First-principles data

formula & space group & system & functional & remark & result \\
\hline
IrCoAl2 (1 1 0) & #123 & film thickness 4.1 Å & DFT-r2SCAN & - & density of states within about 0.2 eV of the Fermi level 0.565 states/eV per atom; spin polarisation near the Fermi level 7.23 %; largest spin moment on one atom 1.591 μB \\
Ir2Rh & I41/amd & (001) surface, 5.7 Å film & DFT (LDA) & - & density of states within about 0.2 eV of the Fermi level 1.417 states/eV per atom \\
Pb4Cd3SeTe6 & #2 & - & DFT-HSE06 & - & calculated widest gap near the Fermi level 0.606 eV; calculated gap between filled and empty levels 0.606 eV \\
AsSe2 & - & 2D slab & r²SCAN+D3(BJ)-ATM & - & ionization potential 5.19 eV \\
SnS2 & #12 & point defect P_{S}, 1 out of 24 & r²SCAN+rVV10 & doubtful: it includes the strain energy of another functional's geometry & substitution energy 1.92 eV \\
Mn2Fe5Co (11-20) & #156 & film thickness 4.9 Å & DFT-PBEsol & doubtful: the cells may differ in a second way, such as a distortion that only some of them made, so their differences needn't come from the stated change & density of states within about 0.2 eV of the Fermi level 1.254 states/eV per atom; spin polarisation near the Fermi level -17.25 %; largest spin moment on one atom 2.920 μB \\
LiNbO3-type ZnSnO3 & - & point defect Mn_{Sn}, 1 out of 8 & PBEsol+DMFT & - & largest lasting moment of a d shell in the paramagnet 3.027 μB; largest instantaneous moment of a d shell 3.217 μB \\
ordered W0.5Mo0.5Al (1 1 0) & #99 & film thickness 11.4 Å & DFT (LDA) & - & calculated band gap 0.00 eV \\
NpTe (1 1 0) & #225 & film thickness 6.5 Å & DFT-PBEsol & - & work function 3.07 eV \\
TiNb6Ga & #38 & point defect Si_{Ga}, 1 out of 4 & DFT-PBEsol & - & density of states within about 0.4 eV of the Fermi level 1.017 states/eV per atom \\
LaAuZnAs2 & #156 & point defect As_{Zn} (q = 0), 45 atoms/cell & DFT (LDA) & - & density of states within about 0.4 eV of the Fermi level 0.200 states/eV per atom \\
CdAs2 & #98 & point defect Cr_{Cd}, 1 out of 16 & DFT-r2SCAN & - & net spin moment of the cell 4 μB; largest spin moment on one atom 3.768 μB \\
Ir3B2 & #43 & - & r²SCAN+SOC & - & energy of formation -0.19 eV per atom \\
CdSiN2 & Pna21 & (010) surface, 13.3 Å film & DFT-PBEsol & - & surface energy 1.88 J/m² \\
Ni3CuAl2 (1 0 1) & #123 & film thickness 8.2 Å & HISS & - & calculated band gap 0.00 eV \\
Tl3PO4 & #173 & point defect Ge_{P}, 1 out of 4 & AM05 & doubtful: it includes the strain energy of another functional's geometry & substitution energy 4.80 eV \\
Au4Al & P213 & (001) surface, 13.8 Å film & N12 & doubtful: it includes the strain energy of another functional's geometry & surface energy 1.19 J/m² \\
IrB & #194 & point defect H_{i} (q = 0), in the iridium-rich limit, using a cell of 32 atoms & DFT (LDA) & doubtful: it includes the strain energy of another functional's geometry & defect formation energy 1.41 eV \\
Sc4ZrO & #2 & point defect Zr_{i} (q = 0), 36-atom cell, μi = μi(pure element) & DFT-PBEsol & - & defect formation energy 2.31 eV \\
YAu2Al2 (1 0 0) & #139 & film thickness 6.1 Å & DFT-HSE06 & - & work function 3.99 eV \\
CoRhF6 & R-3 & (11-20) surface, 7.4 Å film & DFT-PBEsol & - & work function 7.40 eV \\
CrPd12Sn3 & #123 & point defect In_{Sn} (site 1 of 2), 1 out of 6 & r²SCAN+rVV10 & doubtful: it includes the strain energy of another functional's geometry & substitution energy 0.07 eV \\
SrWO4 & #15 & point defect Bi_{W}, 1 out of 4 & vdW-DF-cx & - & net spin moment of the cell 1 μB; largest spin moment on one atom 0.237 μB \\
TiTa2Sb & P42/mmc & Mo substituting for Ti, 1 in 8 & DFT-PBEsol & - & substitution energy 0.10 eV \\